{"compound": "YGa3Al2N6", "space_group": "P-4m2", "method": "HLE16", "mean electronic dielectric constant ε∞": 5.005, "directionally averaged long-wavelength refractive index": 2.237}
{"compound": "MoPt2-type CrNi2", "method": "HSE06", "average DOS within approximately ±0.2 eV of the Fermi level [states/eV per atom]": 0.538, "mean carrier speed at the Fermi energy [10⁵ m/s]": 4.721}